When monoclinic SnGeSTe (#6) (+3% strain along [010], no Poisson relaxation) is calculated with TPSS (remark: doubtful), the m_e* is 0.25 m_0.

When rhombohedral NaLi₂Rh₃S₆ (#148) is calculated with r2SCAN (remark: doubtful), the m_e* is 0.61 m_0.

We ran MGGAC on rhombohedral MoAsF₆ (#148) and found that its m_e* is 0.95 m_0.

When hexagonal ScB₂N₃ (#176) is calculated with r2SCAN+SOC, the m_e* is 0.44 m_0.